Simulation summary

Formula & System & Theory & Remark & ⁷¹Ga quadrupolar coupling constant C_Q [MHz] & Electric-field-gradient (EFG) asymmetry η \\
\hline
amorphous In-Ga oxide (In:Ga = 1:1) & Ga atom (bonded to 5 O; 2.36 Å from the defect) at an O vacancy holding two H (charge +2; as one H on metal and a hydroxyl; the missing O was bonded to 3 Ga; nearest metals Ga at 1.9 Å, Ga at 2.0 Å, Ga at 2.4 Å, In at 3.3 Å and Ga at 3.3 Å) & DFT-r2SCAN & such values missed their lab check; a learned potential made the glass & 18.7 & 0.25 \\